- Ga$_2$GeO$_5$ [Cmcm, No. 63]: r2SCAN meta-GGA calculated band gap 3.4 eV
- VMn$_2$Ga [P4/mmm, No. 123]: r2SCAN meta-GGA (remark: doubtful) lattice constant a 4.236 Å, lattice constant c 3.088 Å, density 6.909 g/cm³, mean distance to the nearest neighbour 2.621 Å, mean distance from V to its 14 nearest neighbours 2.795 Å